| Compound | System | Theory | Remark | Result |
|---|---|---|---|---|
| bare Pt(111) | one impact of a neutral 6.8 eV Xe atom, incident at 45° from the normal, on a line that passes 0.70 Å from Pt at the top and 1.57 Å from Pt at the top, slab at 0 K, depths below the host's highest atom, negative above it | r²SCAN molecular dynamics | one trajectory, not a mean | substrate kinetic energy E_k at 1.3 fs 0.00 eV; substrate kinetic energy E_k at 24 fs 0.00 eV; substrate kinetic energy E_k at 44.4 fs 0.00 eV; substrate kinetic energy E_k at 64.9 fs 0.00 eV; substrate kinetic energy E_k at 85.8 fs 0.02 eV; substrate kinetic energy E_k at 108.1 fs 0.13 eV |
| bare W(100) slab | one impact of a neutral 15 eV He atom, normally incident, aimed 0.53 Å from a top-layer W atom and 1.73 Å from one 1.5 Å deep, substrate temperature 0 K, depths relative to the highest substrate atom, negative above it | r²SCAN molecular dynamics | one trajectory, not a mean | substrate kinetic energy E_k at 72.1 fs 0.28 eV |
| bare Si(100) p(2x2) slab with tilted dimers | one impact of a neutral 50 eV Ar atom, incident along the normal, aimed at a point 0.1 Å from the middle of the widest gap between the top atoms, on a line that passes 2.00 Å from Si 1.4 Å below the top and 0.10 Å from Si 2.7 Å below the top, slab at 0 K, depths below the host's highest atom, negative above it | r²SCAN molecular dynamics | one trajectory, not a mean | substrate kinetic energy E_k at 26.6 fs 12.55 eV; substrate kinetic energy E_k at 29.8 fs 31.15 eV; substrate kinetic energy E_k at 177.4 fs 5.56 eV; substrate kinetic energy E_k at 345.4 fs 3.59 eV; substrate kinetic energy E_k at 495.4 fs 2.72 eV; substrate kinetic energy E_k at 609.4 fs 2.11 eV |